Computed values

Within PBEsol, the Co-Pt-Cu compound CoPt$_{3}$Cu$_{2}$ (space group P3m1, no. 156) is found to have a lattice parameter a of 2.681 Å and a lattice parameter c of 12.84 Å.
Si5C4Ge (space group Cm) was studied in PBEsol, where its lattice parameter a equals 10.80 Å, its cell length b equals 3.135 Å and its lattice parameter c equals 8.047 Å.
C substituting for N (site 6 of 8) in Sn2GeSi3N8 (space group Pm) (12.5% C) was studied in PBE, where its lattice parameter a equals 8.170 Å, its cell length b equals 3.152 Å, its lattice parameter c equals 8.357 Å, its mean dopant–neighbour distance over the 3 closest atoms equals 1.957 Å and its relative variation of the volume per atom equals 2.241 %.
Within PBE, a freestanding sheet of LaBiO$_{2}$I$_{2}$ is found to have a lattice parameter a of 4.108 Å and a thickness between the outermost atoms of 6.220 Å.